DFT results

Task: estimate the r2SCAN+rVV10 result for an inhibitor layer of acetylacetone (enol) (bound by Hacac → C5H7O2* + ½ H2) on Co (0001), bare (supercell area 1.47 nm², surface density 0.7 molecules per nm²).
Answer: average C-Co bond length to the surface 2.17 Å, average O-Co bond length to the surface 2.03 Å, mean Bader charge of the largest adsorbed fragment of a molecule -1.12 e and Δμ per cell vs. the uninhibited surface (positive for positive end outward) 0.67 e Å